Calculated properties

When La7Co2In3 (Cmmm) is calculated with r²SCAN, the volumetric mass density is 6.64 g/cm3, the energy above the convex hull of competing phases is 55 meV atom⁻¹, the cohesive energy is 4.02 eV per atom and the density of states at the Fermi level is 0.71 per eV per atom.
When inverse perovskite Ba3PbO is calculated with r²SCAN, the volumetric mass density is 6.38 g/cm3, the energy above the convex hull of competing phases is -55 meV atom⁻¹, the cohesive energy is 3.95 eV per atom and the density of states at the Fermi level is 0.02 per eV per atom.
We ran r2SCAN+D4 on Sb3AsTe6 (Cm) and found that its volumetric mass density is 6.26 g/cm3 and its energy above the convex hull of competing phases is 8 meV atom⁻¹.
When PbAuO2 (P-1) is calculated with vdW-DF-cx, the volumetric mass density is 10.75 g/cm3 and the energy above the convex hull of competing phases is 63 meV atom⁻¹.
We ran r²SCAN on Y6Bi17RhO36 (P1) (spin polarization neglected) and found that its volumetric mass density is 7.68 g/cm3 and its cohesive energy is 4.69 eV per atom.
When pyrochlore Y2Ti2O7 (Fd-3m) is calculated with r²SCAN, the volumetric mass density is 4.98 g/cm3, the energy above the convex hull of competing phases is 9 meV atom⁻¹ and the cohesive energy is 7.05 eV per atom. Experimentally, it has a density of 5030 kg/m³.
When Zn2Sb2O7 (C2/c) is calculated with r²SCAN, the volumetric mass density is 5.17 g/cm3, the energy above the convex hull of competing phases is 177 meV atom⁻¹ and the cohesive energy is 3.97 eV per atom.
When La4Cu3Sb8 (I-42m) is calculated with r2SCAN+rVV10, the volumetric mass density is 7.29 g/cm3, the energy above the convex hull of competing phases is -2 meV atom⁻¹, the cohesive energy is 4.33 eV per atom and the density of states at the Fermi level is 0.34 per eV per atom.